Computed values

Mn-Fe-Ga compound Mn4FeGa (space group #12) | Meep, on r2SCAN | wire-grid polarizer extinction ratio at 248 nm 26.8 dB | 248 nm transmittance as a wire-grid polarizer 47 %
InGa2N3 (indium gallium nitride) (space group #36) | Meep, on r2SCAN with the gap of HSE06 | wire-grid polarizer extinction ratio at 248 nm 9.5 dB | 248 nm transmittance as a wire-grid polarizer 71 %
CuMgO2 (space group Cmme) | Meep, on r2SCAN with the gap of HSE06 | wire-grid polarizer extinction ratio at 248 nm 7.2 dB | 248 nm transmittance as a wire-grid polarizer 30 %
Ga4HgSb4Te (space group #160) | Meep, on r2SCAN with the gap of HSE06 | wire-grid polarizer extinction ratio at 248 nm 29.5 dB | 248 nm transmittance as a wire-grid polarizer 50 %
ScHf3Si4 (space group Pm) | Meep, on r2SCAN | wire-grid polarizer extinction ratio at 248 nm 33.9 dB | 248 nm transmittance as a wire-grid polarizer 45 %
Sc4Sb3S (space group #65), gap: HSE06, wavelength: 248, period: 100, width: 30, height: 150 | an index that was given by hand (remark: with an index that was given by hand) | wire-grid polarizer extinction ratio at 248 nm 24.5 dB | 248 nm transmittance as a wire-grid polarizer 48 % | film refractive index at 248 nm 1.55 | imaginary refractive index k of the film at 248 nm 2.47
Sc2ZnN (scandium zinc nitride) (space group #194) | Meep, on r2SCAN | wire-grid polarizer extinction ratio at 248 nm 34.2 dB | 248 nm transmittance as a wire-grid polarizer 44 %
Zr3N2 (zirconium nitride) (space group #167) | Meep, on r2SCAN | wire-grid polarizer extinction ratio at 248 nm 39.0 dB | 248 nm transmittance as a wire-grid polarizer 43 %
L12 AlCu3 | Meep, on r2SCAN | wire-grid polarizer extinction ratio at 248 nm 23.3 dB | 248 nm transmittance as a wire-grid polarizer 44 %
Ti3V2O9 (titanium vanadium oxide) (space group #15) | Meep, on r2SCAN+U with the gap of HSE06 | wire-grid polarizer extinction ratio at 248 nm 18.4 dB | 248 nm transmittance as a wire-grid polarizer 47 %
Fe13Ti7O30 (iron titanium oxide) (space group #1) | Meep, on r2SCAN+U with the gap of HSE06 | wire-grid polarizer extinction ratio at 248 nm 23.8 dB | 248 nm transmittance as a wire-grid polarizer 50 %
Sr-Cu-Bi compound SrCuBi (space group #194) | Meep, on r2SCAN | wire-grid polarizer extinction ratio at 248 nm 25.0 dB | 248 nm transmittance as a wire-grid polarizer 44 %